DFT results

When tetragonal Mg2 Pt2 Rh2 Sc1 Ti1 in P-42m, tetragonal is calculated with SCAN, the density of states within about 0.4 eV of the Fermi level is 0.477 states/eV per atom.
When Co3Ag2Al3 in C2 is calculated with HSE06 hybrid DFT, the density of states within about 0.4 eV of the Fermi level is 0.257 states/eV per atom, the spin polarisation near the Fermi level is -9.60 % and the largest spin moment on one atom is 1.905 μB.
We ran r2SCAN meta-GGA on the Au_Ni defect (site 1 of 2) in tetragonal Al4 Ni2 Pt1 Ru1 in P4/mmm, tetragonal (1 out of 8) and found that its density of states within about 0.4 eV of the Fermi level is 0.370 states/eV per atom.
When orthorhombic Al6 Cu1 Ni2 Pt3 in Cmmm, orthorhombic is calculated with DFT (PBEsol), the density of states within about 0.4 eV of the Fermi level is 0.354 states/eV per atom.